Simulation summary

low-density a-InGaZnO4 model with ρ = 5.24 g·cm⁻³, O atom (of a hydroxyl; neighbours In at 2.20 Å (which has 6 O), In at 2.22 Å (6 O), In at 2.22 Å (6 O); H at 0.982 Å; 0.98 Å from the defect) at interstitial H (charge +1; as a hydroxyl; nearest metals Zn at 2.4 Å, Zn at 2.4 Å, In at 2.7 Å, In at 2.7 Å and In at 2.7 Å) by LAK ΔSCF on r2SCAN geometries (remark: a learned potential made the glass; without the cell's charged background, about 0.2 eV higher per unit of positive charge) → O 1s core-level binding energy shift relative to the O average in the defect-free film 1.52 eV